| formula | expt. | theory | result |
|---|---|---|---|
| β-InGaO₃ | - | PBEsol | cell length a 12.99 Å; cell length b 3.232 Å; c-axis lattice parameter 6.014 Å; crystal density 6.249 g/cm3; average nearest-neighbor distance 1.902 Å; angle β between the conventional lattice vectors a and c 101.8 deg |
| fcc Pd | a = 3.88 Å, density = 11.97 g/cm³ (fcc, 293 K) | PBEsol | cell length a 3.881 Å; crystal density 12.10 g/cm3; average nearest-neighbor distance 2.744 Å; shortest interatomic contact 2.744 Å |